| compound | space group | theory | result |
|---|---|---|---|
| Ni7As2Te | I4/mmm | r2SCAN meta-GGA | real permittivity ε′ at 633 nm -3.3; imaginary part of the relative permittivity at 633 nm 15 |
| Mg1 O9 Sr3 Tc2 | P-3m1, #164 | r2SCAN meta-GGA | largest magnetic moment from the spin density integrated over an atomic sphere 0.89 Bohr magnetons |
| In5 Mg1 Sc4 | P4/mmm, #123 | r2SCAN meta-GGA | d<sub>NN</sub>(Sc–In) 3.14 Å; d<sub>NN</sub>(Mg–In) 3.15 Å |
| Ga9 Y2 Zr1 | P4/mmm, #123 | r2SCAN meta-GGA | worst-axis resistivity scaling figure of merit ρ<sub>0</sub> × λ 15.4 ×10⁻¹⁶ Ω m² |
| Cl6 Cs1 Na2 Tl1 | R3, #146 | r2SCAN+rVV10 | d<sub>NN</sub>(Tl–Cl) 2.62 Å; d<sub>NN</sub>(Na–Cl) 2.73 Å; d<sub>NN</sub>(Cs–Cl) 3.32 Å |
| RbCaNpCl6 | P-31c | r2SCAN+rVV10 | Np spin moment magnitude (with SOC) 3.56 Bohr magnetons; spin contribution to the total magnetic moment with SOC 3.88 μB per formula unit |
| C<sub>28</sub>H<sub>26</sub>N<sub>4</sub>S<sub>4</sub> | P-1, #2 | r2SCAN+rVV10 | d<sub>NN</sub>(C–H) 1.09 Å; d<sub>NN</sub>(C–N) 1.16 Å; shortest C–C bond length 1.37 Å; d<sub>NN</sub>(C–S) 1.73 Å |
| Bi2 Ca1 Cs2 Mg1 | P-4m2, #115 | HSE06 hybrid DFT | calculated bandgap energy 1.23 eV |
| Y2HfAs3 | P-3m1 | r2SCAN meta-GGA | 4d-projected electron count per Y site in the occupied bands 2.0; 5d-projected electron count per Hf site in the occupied bands 2.9; 4s-projected electron count per As site in the occupied bands 1.5; E<sub>F</sub>-referenced center of mass of the occupied As 4s partial DOS -11.40 eV; 4p-projected electron count per As site in the occupied bands 3.9; E<sub>F</sub>-referenced center of mass of the occupied As 4p partial DOS -3.35 eV |
| Ti | Fmmm, #69 | r2SCAN meta-GGA | worst-axis resistivity scaling figure of merit ρ<sub>0</sub> × λ 9.64 ×10⁻¹⁶ Ω m² |
| LaMg3Pd2 | C2/m | r2SCAN meta-GGA | unscreened plasma energy of the conduction electrons 3.82 eV; lowest of the three principal unscreened plasma energies 3.29 eV; energy of the lowest-lying plasmon 10.61 eV; negative of the ratio of the real to the imaginary part of the permittivity at 633 nm 1.1; solar energy absorption of an opaque layer 30 %; visible light transmission (VLT) through a 10 nm film 38 % |
| K3Ce2YS6 | C2/m | r2SCAN+rVV10 | hole eff. mass (b direction) 34 m_e; effective mass of holes in the a direction 35 m_e |
| In1 Zn1 Zr3 | P2<sub>1</sub>/m, #11 | r2SCAN meta-GGA | stiffness matrix element C<sub>44</sub> 22.4 GPa; stiffness matrix element C<sub>55</sub> 22.7 GPa; stiffness matrix element C<sub>66</sub> 51.1 GPa; stiffness matrix element C<sub>15</sub> -12.0 GPa; stiffness matrix element C<sub>25</sub> 5.6 GPa; stiffness matrix element C<sub>35</sub> 11.0 GPa |
| gamma-Ca2SiO4 | Pnma | r2SCAN meta-GGA | hole eff. mass (b direction) 2.1 m_e; c-axis hole mass m<sub>h</sub>,c 6.8 m_e; effective mass of holes in the a direction 20 m_e |
| In1 Pd6 Sn1 | P4/mmm, #123 | r2SCAN meta-GGA | worst-axis resistivity scaling figure of merit ρ<sub>0</sub> × λ 13.6 ×10⁻¹⁶ Ω m² |
| Ba2 La2 O5 | Pnma, #62 | r2SCAN meta-GGA | c-axis hole mass m<sub>h</sub>,c 0.82 m_e; effective mass of holes in the a direction 0.84 m_e |
| Na2BiIO6 | P21/c | r2SCAN meta-GGA | magnitude of C<sub>Q</sub>(Bi) 60.1 MHz; highest nuclear quadrupole resonance frequency of bismuth 9.63 MHz; iodine electric field gradient (V<sub>zz</sub>) 0.93 ×10²¹ V/m²; electric field gradient asymmetry η at the iodine nucleus 0.77; magnitude of C<sub>Q</sub>(I) 15.5 MHz; highest nuclear quadrupole resonance frequency of iodine 4.25 MHz |
| Ra5IrBr5 | C2/m | r2SCAN+rVV10 | total magnetic moment per atom 0.00 μB/atom |
| DyCoGa | Pnma | r2SCAN meta-GGA | magnitude of C<sub>Q</sub>(Ga) 20.2 MHz; highest nuclear quadrupole resonance frequency of gallium 10.2 MHz |
| Ag2 Al2 S1 Te3 | C2, #5 | r2SCAN+rVV10 | stiffness matrix element C<sub>44</sub> 21.7 GPa; stiffness matrix element C<sub>55</sub> 15.0 GPa; stiffness matrix element C<sub>66</sub> 26.8 GPa; stiffness matrix element C<sub>15</sub> -8.7 GPa; stiffness matrix element C<sub>25</sub> 1.9 GPa; stiffness matrix element C<sub>35</sub> 3.3 GPa |
| α-MnAs | P63/mmc | r2SCAN meta-GGA | ⟨q<sub>Bader</sub>⟩(Mn) 0.89 e; ⟨q<sub>Bader</sub>⟩(As) -0.89 e |
| Ca13Ir2 | P-1 | r2SCAN meta-GGA | average QTAIM atomic volume of Ca 32.0 Å3; average QTAIM atomic volume of Ir 73.7 Å3 |
| Ag3 Au1 Zn3 | Cmmm, #65 | r2SCAN meta-GGA | ε<sub>2</sub> at 3 eV excluding the intraband (Drude) term 4.5; ε<sub>2</sub> at 5 eV excluding the intraband (Drude) term 3.6 |
| Al2 Au1 La1 Pt1 | P4/nmm, #129 | r2SCAN meta-GGA | calculated band gap in the presence of spin-orbit coupling 0.00 eV |